DFT results

PBEsol gives the band of the symmetric C-H stretch of CH3 bonded to O (2 modes per cell) at the reacting site after the step O-Hf(OMe)3* + H2S → O-Hf(OMe)2(SH)* + MeOH (earlier: Hf(OMe)4 monomer binds at O-H and loses OMe as MeOH) on SiO$_2$(101) (α-cristobalite, 4.9 single silanols/nm²) (simulation cell of 1.6 nm²) (remark: not checked against measurements; the product may have lower forms; rough, from few k-points) an absolute IR intensity A per cell (E ∥ surface, both directions summed) of 110 km/mol.
RPBE on r²SCAN geometries predicts that Be on B's site in TaB2 [P6/mmm] (remark: not checked against measurements) has a Be impurity formation energy, referenced to bulk Be and bulk B of -0.27 eV.
PBE0-D3(BJ)/SMD//B3LYP-D4 predicts that the aqueous oxidation of the Ga-As bond of Ga(OH)2(H2O)-AsH2 (a cluster model of GaAs) by H2O2 (1 further explicit water, etchant at 1 mol/L, a second alternative to the lowest path found, multistep oxidation) (remark: this method missed its lab check; the metal has fewer neighbors than in many solids, so may react far more easily than its film; the metal may hold too few waters; ωB97M-V's barriers on metals are below measured ones) has a ΔG‡ at 25 °C (maximum rise in G from the reactants or any prior minimum) of 90.6 kJ/mol.
transition-state theory with Eckart tunneling on ωB97M-V//ωB97X-D3(BJ) gives the gas-phase conversion of PtCl2(CO)2 to Pt(SiCl3)Cl(CO)2 via silylation by Si2Cl6 with release of SiCl4 (remark: not checked against measurements) a log10(k$_∞$/k$_{coll}$) at 100 °C of -32.7, a log10(k$_∞$/k$_{coll}$) at 200 °C of -27.2, a log10(k$_∞$/k$_{coll}$) at 300 °C of -23.5 and a log10(k$_∞$/k$_{coll}$) at 400 °C of -21.0.